HSE06 on r2SCAN geometries gives an O atom (bonded to 2 In and 1 Ga; 3.04 Å from the defect) at an O vacancy (charge 0; the missing O was bonded to 3 In and 1 Zn; nearest metals Zn at 1.7 Å, In at 1.8 Å, In at 2.6 Å, In at 3.1 Å and In at 3.3 Å) in InGaZnO4 (amorphous, quench rate = 3 K/ps) (remark: such values missed their lab check; a learned potential made the glass) a quadrupole coupling C_Q of ¹⁷O of 6.05 MHz.